First-principles data

r²SCAN predicts that Y$_4$As$_2$SbBi (P2/m) has a mean Y–neighbor distance (6 nearest neighbors) of 3.023 angstrom. r²SCAN predicts that Y3GaCu4O8 (C2/m) has a mean Y–neighbor distance (6 nearest neighbors) of 2.264 angstrom and a mean Ga–neighbor distance (6 nearest neighbors) of 2.086 angstrom. r²SCAN gives Mg$_6$YSc$_3$Co$_4$ (Cm) a mean Y–neighbor distance (6 nearest neighbors) of 2.773 angstrom and a mean Sc–neighbor distance (6 nearest neighbors) of 2.701 angstrom.